Calculated properties

HSE06 gives the B2Fe2N3Y3 (100) surface [I4/mmm, tetragonal] (d_slab = 6.8 Å) (remark: doubtful) a work function of 2.92 eV.

r2SCAN gives the (001) surface of MgY4Te5 [I4/m] (9.1 Å film) a work function of 2.77 eV.

HSE06 predicts that the (11-20) surface of NiAgAl3 [R3m] (4.2 Å film) has a work function of 4.41 eV.

r2SCAN gives a (001)-cut slab of Al4NiSc2Si2 (roughly 9 angstroms thick, using the ordered phase's crystallographic axes) a work function of 3.17 eV.